Task: estimate the r²SCAN with HSE06's opening result for a-SiO2/largely crystalline HfO2 with a dipole layer of Mg oxide dosed at 10.9×10¹⁴ cations cm⁻² (remark: a learned potential made the glass; this method failed its lab check).
Answer: calculated Eg(slab) 4.799 eV

Q: What does r²SCAN with HSE06's opening give for an a-SiO2/largely crystalline HfO2 stack with a dipole layer of 50% Mo/50% Tm oxide (remark: a learned potential made the glass; 4f levels left out)?
A: The calculated Eg(slab) is 3.313 eV.

Task: estimate the r²SCAN with HSE06's opening result for amorphous SiO2/largely crystalline HfO2 with an oxide layer of 50% Eu and 50% Zr (remark: a learned potential made the glass; 4f levels left out).
Answer: calculated Eg(slab) 5.097 eV

Task: estimate the r²SCAN with HSE06's opening result for amorphous SiO2/predominantly crystalline HfO2 with an oxide layer of 50% niobium and 50% thulium at 10.9×10¹⁴ cations/cm² (remark: a learned potential made the glass; this method failed its lab check; 4f levels left out).
Answer: calculated Eg(slab) 4.202 eV